Computed values

crystal & case & theory & remark & result \\
\hline
an isolated pair of neutral Sr and In atoms & lowest electronic state found, head-on collision, by centre-of-mass energy & scalar-relativistic LDA & not checked against measurements & distance of closest approach (at 1 eV) 2.366 Å; distance of closest approach (at 3 eV) 2.149 Å; distance of closest approach (at 10 eV) 1.831 Å; distance of closest approach (at 30 eV) 1.519 Å; distance of closest approach (at 100 eV) 1.192 Å; distance of closest approach (at 300 eV) 0.930 Å \\
pair of neutral Ge and Tl atoms in vacuum & lowest state identified, atoms colliding head-on, vs. initial relative kinetic energy & scalar-relativistic PBE0 & not checked against measurements; lacks spin-orbit coupling, which matters here & distance of closest approach (at 1 eV) 2.013 Å; distance of closest approach (at 3 eV) 1.888 Å; distance of closest approach (at 10 eV) 1.670 Å; distance of closest approach (at 30 eV) 1.434 Å; distance of closest approach (at 100 eV) 1.167 Å \\